Crystal & Symmetry & System & Method & Remark & Net magnetic moment [μB per atom] \\
\hline
tetragonal Co4IrRhSi2 & No. 115 & - & HSE & doubtful: it relaxed to a cell whose proportions differ from the given one's by over 8% & 0.78 \\
tetragonal MnMo7 & No. 123 & - & SCAN & - & 0.28 \\
Cr2TaNbC4 & P2/m & - & r²SCAN & - & 0.57 \\
rhombohedral NiGeO3 & No. 148 & R-3 ordering, 62% unlike pairs & r2SCAN+rVV10 & not the ground state & 0.40 \\
cubic MgCoIrSn & No. 216 & -3% equibiaxial strain in (110) & vdW-DF-cx & - & 0.04 \\
NaCl-type NpTe & - & - & GGA-PBEsol & - & 2.21 \\
orthorhombic Fe3Ni & No. 65 & - & r²SCAN & - & 2.20 \\
V2RhS4Se2 & P3m1 & - & rev-vdW-DF2 & - & 0.15 \\
Pd4Co5Ni & P-6m2 & - & r²SCAN & - & 1.15 \\
tetragonal Mn2NiMg3 & No. 123 & in the unit cell of Mn2NiAl3 & BLYP & - & 0.88 \\
tetragonal MoCo3Si2 & No. 123 & - & r²SCAN & - & 0.39 \\
Fe10CoPd & C2/m & -2% uniaxial strain along [010] & HSE & - & 2.58 \\
monoclinic TiMoFe2As4 & No. 6 & - & HSE & - & 0.75 \\
UPt2Sn & P63/mmc & +1.6% biaxial strain in the (0001) plane & GGA-PBEsol & - & 0.32 \\
hexagonal Ni7Ge & No. 187 & - & HISS & doubtful: the cell isn't fully relaxed & 0.76 \\
monoclinic FeOI & No. 13 & - & vdW-DF-C09 & - & 0.00 \\